Simulation summary

Boltzmann equation in r2SCAN, with Zn's mass set to 24.3 gives Mg4ZnO5 (space group C2/m) (temperature: 300, mass of: Zn, mass: 24.3) a share of the lattice thermal conductivity that is tunnelling between modes at 300 K by the Boltzmann equation in r2SCAN, with one element's mass changed of 3.47 %, a share of the heat-carrying phonons' scattering that is by four-phonon collisions at 300 K by the Boltzmann equation in r2SCAN, with one element's mass changed of 9.8 %, a free path beyond which half of the heat is carried at 300 K by the Boltzmann equation in r2SCAN, with one element's mass changed of 40.8 nm, a lattice thermal conductivity along a at 300 K by the Boltzmann equation in r2SCAN, with one element's mass changed of 29.48 W/(m K), a lattice thermal conductivity along b at 300 K by the Boltzmann equation in r2SCAN, with one element's mass changed of 34.24 W/(m K) and a lattice thermal conductivity along c at 300 K by the Boltzmann equation in r2SCAN, with one element's mass changed of 27.95 W/(m K). Boltzmann equation in r2SCAN+rVV10, with Se's mass set to 127.6 gives tetragonal Cd$_2$TeSe (space group P-4m2) (temperature: 300, mass of: Se, mass: 127.6) a share of the lattice thermal conductivity that is tunnelling between modes at 300 K by the Boltzmann equation in r2SCAN, with one element's mass changed of 1.89 %, a share of the heat-carrying phonons' scattering that is by four-phonon collisions at 300 K by the Boltzmann equation in r2SCAN, with one element's mass changed of 33.6 %, a free path beyond which half of the heat is carried at 300 K by the Boltzmann equation in r2SCAN, with one element's mass changed of 71.4 nm, a lattice thermal conductivity along a at 300 K by the Boltzmann equation in r2SCAN, with one element's mass changed of 3.74 W/(m K), a lattice thermal conductivity along b at 300 K by the Boltzmann equation in r2SCAN, with one element's mass changed of 3.74 W/(m K) and a lattice thermal conductivity along c at 300 K by the Boltzmann equation in r2SCAN, with one element's mass changed of 3.45 W/(m K). Boltzmann equation in r2SCAN+rVV10, with Au's mass set to 74 gives AuGeAs (space group C2) (temperature: 300, grain: 20, mass of: Au, mass: 74.0) a share of the lattice thermal conductivity that is tunnelling between modes at 300 K by the Boltzmann equation in r2SCAN, with one element's mass changed of 0.30 %, a share of the heat-carrying phonons' scattering that is by four-phonon collisions at 300 K by the Boltzmann equation in r2SCAN, with one element's mass changed of 6.4 %, a free path beyond which half of the heat is carried at 300 K by the Boltzmann equation in r2SCAN, with one element's mass changed of 124.8 nm, a lattice thermal conductivity along a at 300 K by the Boltzmann equation in r2SCAN, with one element's mass changed of 15.16 W/(m K), a lattice thermal conductivity along b at 300 K by the Boltzmann equation in r2SCAN, with one element's mass changed of 27.57 W/(m K) and a lattice thermal conductivity along c at 300 K by the Boltzmann equation in r2SCAN, with one element's mass changed of 29.58 W/(m K). Boltzmann equation in r2SCAN, with Ge's mass set to 118.7 predicts that tetragonal MgAl$_2$GeN$_4$ (space group I-42m) (temperature: 300, mass of: Ge, mass: 118.7) has a share of the lattice thermal conductivity that is tunnelling between modes at 300 K by the Boltzmann equation in r2SCAN, with one element's mass changed of 0.15 %, a share of the heat-carrying phonons' scattering that is by four-phonon collisions at 300 K by the Boltzmann equation in r2SCAN, with one element's mass changed of 1.4 %, a free path beyond which half of the heat is carried at 300 K by the Boltzmann equation in r2SCAN, with one element's mass changed of 304.4 nm, a lattice thermal conductivity along a at 300 K by the Boltzmann equation in r2SCAN, with one element's mass changed of 79.17 W/(m K), a lattice thermal conductivity along b at 300 K by the Boltzmann equation in r2SCAN, with one element's mass changed of 79.17 W/(m K) and a lattice thermal conductivity along c at 300 K by the Boltzmann equation in r2SCAN, with one element's mass changed of 73.90 W/(m K). Boltzmann equation in r2SCAN, with Li's mass set to 63.5 gives LiGaS2 (space group Pna21) (temperature: 300, mass of: Li, mass: 63.5) a share of the lattice thermal conductivity that is tunnelling between modes at 300 K by the Boltzmann equation in r2SCAN, with one element's mass changed of 2.39 %, a share of the heat-carrying phonons' scattering that is by four-phonon collisions at 300 K by the Boltzmann equation in r2SCAN, with one element's mass changed of 9.6 %, a free path beyond which half of the heat is carried at 300 K by the Boltzmann equation in r2SCAN, with one element's mass changed of 124.3 nm, a lattice thermal conductivity along a at 300 K by the Boltzmann equation in r2SCAN, with one element's mass changed of 6.21 W/(m K), a lattice thermal conductivity along b at 300 K by the Boltzmann equation in r2SCAN, with one element's mass changed of 6.03 W/(m K) and a lattice thermal conductivity along c at 300 K by the Boltzmann equation in r2SCAN, with one element's mass changed of 6.89 W/(m K). Boltzmann equation in r2SCAN, with Zn's mass set to 112.4 gives cubic zinc beryllium telluride (ZnBe$_3$Te$_4$) (space group P-43m) (temperature: 300, mass of: Zn, mass: 112.4) a share of the lattice thermal conductivity that is tunnelling between modes at 300 K by the Boltzmann equation in r2SCAN, with one element's mass changed of 0.91 %, a share of the heat-carrying phonons' scattering that is by four-phonon collisions at 300 K by the Boltzmann equation in r2SCAN, with one element's mass changed of 7.2 %, a free path beyond which half of the heat is carried at 300 K by the Boltzmann equation in r2SCAN, with one element's mass changed of 136.8 nm, a lattice thermal conductivity along a at 300 K by the Boltzmann equation in r2SCAN, with one element's mass changed of 17.95 W/(m K), a lattice thermal conductivity along b at 300 K by the Boltzmann equation in r2SCAN, with one element's mass changed of 17.95 W/(m K) and a lattice thermal conductivity along c at 300 K by the Boltzmann equation in r2SCAN, with one element's mass changed of 17.95 W/(m K). Boltzmann equation in r2SCAN, with Cd's mass set to 65.4 gives wurtzite cadmium sulfide (temperature: 300, mass of: Cd, mass: 65.4) a share of the lattice thermal conductivity that is tunnelling between modes at 300 K by the Boltzmann equation in r2SCAN, with one element's mass changed of 0.39 %, a share of the heat-carrying phonons' scattering that is by four-phonon collisions at 300 K by the Boltzmann equation in r2SCAN, with one element's mass changed of 38.7 %, a free path beyond which half of the heat is carried at 300 K by the Boltzmann equation in r2SCAN, with one element's mass changed of 137.2 nm, a lattice thermal conductivity along a at 300 K by the Boltzmann equation in r2SCAN, with one element's mass changed of 15.11 W/(m K), a lattice thermal conductivity along b at 300 K by the Boltzmann equation in r2SCAN, with one element's mass changed of 15.11 W/(m K) and a lattice thermal conductivity along c at 300 K by the Boltzmann equation in r2SCAN, with one element's mass changed of 16.82 W/(m K). Boltzmann equation in r2SCAN, with O's mass set to 26.9 predicts that Cd2In2O5 (space group R3m) (temperature: 300, mass of: O, mass: 26.9) has a share of the lattice thermal conductivity that is tunnelling between modes at 300 K by the Boltzmann equation in r2SCAN, with one element's mass changed of 4.95 %, a share of the heat-carrying phonons' scattering that is by four-phonon collisions at 300 K by the Boltzmann equation in r2SCAN, with one element's mass changed of 16.8 %, a free path beyond which half of the heat is carried at 300 K by the Boltzmann equation in r2SCAN, with one element's mass changed of 17.6 nm, a lattice thermal conductivity along a at 300 K by the Boltzmann equation in r2SCAN, with one element's mass changed of 5.34 W/(m K), a lattice thermal conductivity along b at 300 K by the Boltzmann equation in r2SCAN, with one element's mass changed of 5.34 W/(m K) and a lattice thermal conductivity along c at 300 K by the Boltzmann equation in r2SCAN, with one element's mass changed of 3.67 W/(m K).